Computed values

Formula; Space group; Theory; Bulk modulus [GPa]
YMn3Cu2; P6/mmm; r2SCAN; 81